First-principles data

With WC, we obtain for the S_N defect in P₄N₃Cl₁₁ [R3] (1 in 6) a net magnetic moment of the simulation cell (spin only) of 1 μ_B and a largest single-site spin moment (m_max) of 0.198 μ_B.
With r²SCAN+rVV10, we obtain for Pt substituting for Co in Heusler TiCo2Al [Fm-3m] (1 in 16) a substitution energy of -1.16 eV.
Calculations on a neutral Sc vacancy in Sc2Rh5AlB2 [P4/mbm] (40-atom cell, from the pure elements) with PBEsol yield an E_form of 4.18 eV.
With PBEsol, we obtain for a sheet of HgGaTeI (remark: doubtful) an EA of 3.86 eV.
Calculations on the (010) surface of K2VCl3F [Immm] (9.8 Å film) with HSE06 (remark: not the ground state) yield a computed energy band gap of 3.02 eV.
With r2SCAN, we obtain for a LaAg₂Sn₂(100) slab [I4/mmm] (6.8 Å film) a surface energy of 1.05 J/m^2.
With PBEsol, we obtain for Pt₁₆BiSb [C2/m] a ρ of 20.21 g/cm^3, a ⟨dNN⟩ of 2.776 Å, a cell length a of 9.313 Å, a b-axis lattice constant of 8.444 Å, a unit cell dimension c of 7.972 Å and a β (conventional cell) of 115.2 degrees.
With rev-vdW-DF2, we obtain for the Hᵢ⁰ defect in BaCu₂GeS₄ [P3₁21] (24-atom cell, from the pure elements) (remark: doubtful: it includes the strain energy of another functional's geometry) an E_form of 1.01 eV.
Calculations on an In₂B₂PAs₃(010) slab [Cm] (3.7 Å film) with r2SCAN yield a computed direct band gap of 1.465 eV.
With r²SCAN+rVV10, we obtain for a neutral Cu-on-Al antisite in CrCuAl2 [P4/mmm] (32-atom cell) a N(E) within ~0.4 eV of EF of 0.467 states/eV per atom, a spin polarisation near the Fermi level of 15.25 %, a net magnetic moment of the simulation cell (spin only) of 20.77 μ_B and a largest single-site spin moment (m_max) of 2.765 μ_B.
With HSEsol, we obtain for CaZnIn₅ [P4/mmm] a N(E) within ~0.4 eV of EF of 0.355 states/eV per atom.
With HSE06, we obtain for ZrSi [C2/c] a N(E) within ~0.4 eV of EF of 0.257 states/eV per atom.
Calculations on Hf₃TiZr₄O₄ [P3m1] with PBEsol yield an elastic constant C33 of 311.7 GPa, an elastic constant C44 of 100.9 GPa, a maximum zone-centre vibrational frequency of the computational cell of 424.9 1/cm, a mixing energy relative to HfZrO and TiZrO in the P3m1 structure of 6.252 meV atom⁻¹, a Poisson's ratio from the Hill-averaged bulk and shear moduli of 0.271 and a polycrystalline P-wave velocity of 5.770 km s⁻¹.
Calculations on SrScAu2Zn2 [C2/m] with HSE06 yield a computed energy band gap of 0.00 eV.
With r2SCAN, we obtain for La₃RhIn₄ [Im3̄m] a volume of 27.9 Å³/atom.
Calculations on an In₅Cl₃I₂(010) slab [C2/m] (9.5 Å film) with EV93 yield an ionization energy of 4.75 eV.
Calculations on CdGa₂SiAs₄ [I4̄2m] with r2SCAN yield a bulk modulus B of 70 GPa.
In the lab, Cr2B (Fddd) shows a work function of 2.46 eV (extrapolated to 0 K from linear high-temperature dependence). Calculations on an orthorhombic Cr₂B(010) slab (7.3 Å film) with r2SCAN yield a work function Φ of 3.95 eV.
With PET-MAD-S 1.6 (machine-learned potential), we obtain for the V_Ga⁰ defect (5-fold site) in Y₂AuCu₄Ga₃ [P4̄m2] (30-atom cell, from the pure elements) an E_form of 1.54 eV.
Calculations on LaBiO2Se [P21/m] with HSE06 yield a cell length a of 6.830 Å, a b-axis lattice constant of 4.094 Å, a unit cell dimension c of 7.855 Å, a ρ of 7.249 g/cm^3, a ⟨dNN⟩ of 2.463 Å and a β (conventional cell) of 106.8 degrees.
With HSE06, we obtain for the Ge_Pt defect (site 1 of 2) in D0c Pt₃Al (16.7% Ge) a N(E) within ~0.4 eV of EF of 0.326 states/eV per atom.
With optB88-vdW, we obtain for the Si_Al defect in ZrCu₄Al [F4̄3m] (1 in 4) a N(E) within ~0.4 eV of EF of 0.613 states/eV per atom.
With PBEsol, we obtain for a Mg₃MoN₄(110) slab [C2/m] (11.2 Å film) an ionization energy of 4.44 eV.
Calculations on the Ga_N defect in AgBC₄N₄ [P4̄3m] (1 in 16) with HSE06 yield a computed maximum gap around the Fermi energy of 2.989 eV, a computed occupied-unoccupied gap of 2.989 eV, a net magnetic moment of the simulation cell (spin only) of 2 μ_B and a largest single-site spin moment (m_max) of 0.790 μ_B.
Calculations on BaPdCuSb₂ [P4/nmm] with LDA yield a N(E) within ~0.4 eV of EF of 0.401 states/eV per atom.
Calculations on AsSe2 [C2/m] with rVV10 yield a volume of 25.9 Å³/atom.
With r2SCAN, we obtain for InAsS₃Se [P1] a volume of 27.3 Å³/atom.
Calculations on a nanosheet of HfSTe [P2₁/m] (2 layers) with r²SCAN+rVV10 yield an ionization energy of 5.06 eV.
Calculations on the Ti_Ta defect in Ta₂Nb₂Mn [I4/mmm] (1 in 10) with PET-OMAD-S (machine-learned potential) yield a substitution energy of -0.03 eV.
Calculations on a Mo₂N₃(010) slab [Cm] (17.1 Å film) with PBEsol (remark: doubtful) yield a work function Φ of 4.16 eV.
Calculations on Co₄Ni₃ [Immm] with PBEsol+SOC yield a magnetic moment per atom of 1.20 μB per atom.
Calculations on MnGe₂ [Fmmm] with PBEsol yield a ρ of 8.250 g/cm^3, a ⟨dNN⟩ of 2.529 Å and an avg. distance from Ge to its 10 NNs of 2.624 Å.